Q: What does PBE0-D3(BJ)//ωB97X-D3(BJ) give for the gas-phase reaction Ru(tmm)(CO)2 + Si(OH)(CH3)(OSiH3)2 → RuH(OSi(CH3)(OSiH3)2)(tmm)(CO)2 (second reactant: a molecular model of a silanol beside a methyl; surface modeled: a low-k organosilicate; tmm: trimethylenemethane) (remark: not checked against measurements; the saddle lies below the product)?
A: The enthalpy of activation at 298 K (singlet pathway, from separated reactants) is 67.1 kJ/mol.

Task: estimate the ωB97M-V//PBE0-D3(BJ) result for the gas-phase reaction BCl2(NEt2) → BCl2(NHEt) + C2H4 (remark: not checked against measurements).
Answer: ΔH^‡(298 K), single step 343.4 kJ/mol, one-step free-energy barrier, ΔG‡, at T = 298 K and p = 1 bar 339 kJ/mol, one-step free-energy barrier, ΔG‡, at T = 500 K and p = 1 bar 335 kJ/mol and one-step free-energy barrier, ΔG‡, at T = 700 K and p = 1 bar 331 kJ/mol

Q: What does CCSD(T)//PBE0-D3(BJ) give for the gas-phase reaction ZrMe4 + H2S → ZrMe3(SH) + CH4 (remark: not checked against measurements; the barrier from the reactants' complex may be much higher)?
A: The ΔH^‡ at 298 K for one step, referenced to isolated reactants is 20.8 kJ/mol.

Task: estimate the ωB97M-V//ωB97X-D3(BJ) result for the gas-phase protolysis RhCl(CO)2 + H2O2 → Rh(OOH)(CO)2 + HCl (remark: this method missed its lab check on activation energies; the saddle lies below the separated products).
Answer: enthalpy of activation at 298 K (singlet pathway, from separated reactants) 10.9 kJ/mol

Q: What does ωB97M-V//PBE0-D3(BJ) give for the gas-phase reaction Zn(NEt2)2 + NH3 → Zn(NH2)(NEt2) + HNEt2 (remark: not checked against measurements; the barrier from the reactants' complex may be much higher)?
A: The ΔH^‡ at 298 K for one step, referenced to isolated reactants is 9.2 kJ/mol, the ΔG‡ (298 K, 1 bar), one step, relative to separated reactants is 56 kJ/mol, the ΔG‡ (500 K, 1 bar), one step, relative to separated reactants is 88 kJ/mol and the ΔG‡ (700 K, 1 bar), one step, relative to separated reactants is 118 kJ/mol.

Task: estimate the PBE0-D3(BJ) result for the gas-phase reaction RuO3 → RuO + O2 (remark: the same calculation in ωB97M-V missed its lab check on main-group barriers; the saddle lies below the separated products; the products need a change of spin).
Answer: ΔH‡_298 (single step) 287.9 kJ/mol and single-step activation entropy at 298 K and 1 bar 16 J/(mol K)

Q: What does PBE0-D3(BJ) give for the gas-phase reaction GaCl2(O2CH) → GaHCl2 + CO2 (remark: not checked against measurements)?
A: The ΔH^‡(298 K), single step is 150.8 kJ/mol and the single-step entropy of activation, ΔS‡, at 298 K and 1 bar is 6 J/(mol K).

Task: estimate the PW6B95-D3(BJ)//ωB97X-D3(BJ) result for the gas-phase protolysis Ni(CH2CHCH2)Cp + HCl → NiCpCl + CH3CHCH2 (remark: the same calculation in ωB97M-V missed its lab check on activation energies).
Answer: 298 K activation enthalpy for the triplet channel measured from the separated-reactant asymptote 71.2 kJ/mol

Q: What does optB88-vdW//PBE0-D3(BJ) give for the gas-phase reaction Al(acac)Cl2 → Al(CH3)Cl2 + CH3C(O)CHCO (acac: acetylacetonate) (remark: the same calculation in ωB97M-V missed its lab check on main-group barriers; the saddle lies below the separated products; a bond opens before this saddle, over an unknown barrier)?
A: The ΔH‡_298 (single step) is 258.5 kJ/mol.

Task: estimate the ωB97M-V//ωB97X-D3(BJ) result for the gas-phase oxidative addition Co(CO)3 + Si2H6 → Co(SiH3)2(CO)3 (remark: this method missed its lab check on activation energies).
Answer: 298 K activation enthalpy for the doublet channel measured from the separated-reactant asymptote -23.0 kJ/mol

Q: What does r²SCAN-D4//ωB97X-D3(BJ) give for the gas-phase oxidative addition PtCl2(CO)2 + CH3OH → PtH(CH3O)Cl2(CO)2 (remark: the same calculation in ωB97M-V missed its lab check on activation energies)?
A: The enthalpy of activation at 298 K (singlet pathway, from separated reactants) is 233.9 kJ/mol.

Q: What does PW6B95-D3(BJ)//ωB97X-D3(BJ) give for the gas-phase abstraction Co(tmeda)Cl2 + CH3 → Co(CH3N(CH3)CH2CHN(CH3)CH3)Cl2 + CH4 (tmeda: tetramethylethylenediamine) (remark: the same calculation in ωB97M-V missed its lab check on activation energies; spin-contaminated)?
A: The 298 K activation enthalpy for the triplet channel measured from the separated-reactant asymptote is 29.6 kJ/mol.

Q: What does ωB97M(2)//PBE0-D3(BJ) give for the gas-phase reaction HfH4 + NH3 → HfH3(NH2) + H2 (remark: not checked against measurements; the reactants first form a complex; the barrier from the reactants' complex may be much higher)?
A: The ΔH^‡ at 298 K for one step, referenced to isolated reactants is -23.9 kJ/mol.

Task: estimate the ωB97M(2)//PBE0-D3(BJ) result for the gas-phase reaction Nb((CH3)3CN)(N(CH3)2)3 → Nb((CH3)3CN)(CH3NCH2)(N(CH3)2) + HN(CH3)2 (remark: the same calculation in ωB97M-V missed its lab check on main-group barriers; the saddle lies below the separated products).
Answer: ΔH‡_298 (single step) 146.7 kJ/mol

Q: What does ωB97M(2)//PBE0-D3(BJ) give for the gas-phase reaction Bi(NEt2)3 → Bi(NHEt)(NEt2)2 + C2H4 (remark: not checked against measurements)?
A: The ΔH^‡(298 K), single step is 251.9 kJ/mol.

Q: What does r²SCAN-D4//PBE0-D3(BJ) give for the gas-phase reaction Al(EtCp) → Al(CH3) + cyclo[C(CH2)CHCHCHCH] (remark: the same calculation in ωB97M-V missed its lab check on main-group barriers; the saddle lies below the separated products)?
A: The ΔH‡_298 (single step) is 234.3 kJ/mol.

Task: estimate the PW6B95-D3(BJ)//ωB97X-D3(BJ) result for the gas-phase protolysis NbF5 + (CH3)2NNH2 → Nb(CH3N(CH3)NH)F4 + HF (remark: the same calculation in ωB97M-V missed its lab check on activation energies; the saddle lies below the separated products).
Answer: enthalpy of activation at 298 K (singlet pathway, from separated reactants) -4.5 kJ/mol

Q: What does ωB97M-V//ωB97X-D3(BJ) give for the gas-phase reaction Hf(CH3O)3Cp + Si(OH)(NH2)3 → Hf(OSi(NH2)3)(CH3O)2Cp + CH3OH (second reactant: a molecular model of a silanol on nitride; surface modeled: silicon nitride) (remark: not checked against measurements; the saddle lies below the separated products)?
A: The enthalpy of activation at 298 K (singlet pathway, from separated reactants) is -35.5 kJ/mol.

Q: What does ωB97M-V//ωB97X-D3(BJ) give for the protonolysis reaction WOCl₄(g) + HCOOH(g) → WO(HCOO)Cl₃(g) + HCl(g) (remark: this method missed its lab check on activation energies; the saddle lies below the separated products)?
A: The enthalpy of activation at 298 K (singlet pathway, from separated reactants) is -12.8 kJ/mol.

Q: What does CCSD(T)//PBE0-D3(BJ) give for the gas-phase reaction BiH2Me → BiH + CH4 (remark: not checked against measurements; the products need a change of spin)?
A: The ΔH^‡(298 K), single step is 149.7 kJ/mol.

Q: What does CCSD(T)//ωB97X-D3(BJ) give for the gas-phase protolysis MoOCl4 + HN(CH3)2 → MoO(N(CH3)2)Cl3 + HCl (remark: the same calculation in ωB97M-V missed its lab check on activation energies; its basis overbinds saddles with such heavy atoms, so the barrier is probably too low)?
A: The enthalpy of activation at 298 K (singlet pathway, from separated reactants) is 16.1 kJ/mol.

Task: estimate the r²SCAN+rVV10//PBE0-D3(BJ) result for the gas-phase reaction Ni(tmeda)Cl2 → Ni(CH3N(CH2)CH2CH2N(CH3)CH3)Cl + HCl (tmeda: tetramethylethylenediamine) (remark: the same calculation in ωB97M-V missed its lab check on main-group barriers; the saddle lies below the separated products; a bond opens before this saddle, over an unknown barrier).
Answer: ΔH‡_298 (single step) 189.1 kJ/mol

Task: estimate the CCSD(T)//ωB97X-D3(BJ) result for the NiCl + HCl abstraction channel of the gas-phase H + NiCl₂ reaction (remark: the same calculation in ωB97M-V missed its lab check on activation energies; the saddle lies below the separated products; its basis overbinds saddles with such heavy atoms, so the barrier is probably too low).
Answer: 298 K activation enthalpy for the doublet channel measured from the separated-reactant asymptote -164.8 kJ/mol

Q: What does ωB97M(2)//PBE0-D3(BJ) give for the gas-phase reaction Ti(OMe)3(OiPr) → TiH(OMe)3 + Me2CO (remark: not checked against measurements; the saddle lies below the separated products)?
A: The ΔH^‡(298 K), single step is 186.6 kJ/mol.